rigid-ion Morse (force field) run on TiSn2Si3O12 (P2, #3) finished: volume = 16.3 Å³ per atom
PBEsol run on Co2Si (Pnma), (100) surface, 9.6 Å film finished: density of states within about 0.2 eV of the Fermi level = 1.061 states/eV per atom, spin polarisation near the Fermi level = -30.17 %, largest spin moment on one atom = 1.381 μB
PBEsol run on luzonite-type InGa3As4, neutral As interstitial (As(i)), 32-atom cell, from the pure elements finished: formation energy = 2.82 eV
r2SCAN run on monoclinic NaOH (P21/m) finished: lattice constant a = 3.380 Å, lattice constant b = 3.373 Å, density = 2.119 g/cm³, mean distance to the nearest neighbour = 1.404 Å, β of the conventional cell = 105.9 °, shortest distance between two atoms = 0.962 Å; vs measured: NaOH (Cmcm): density 2.03 g/cm³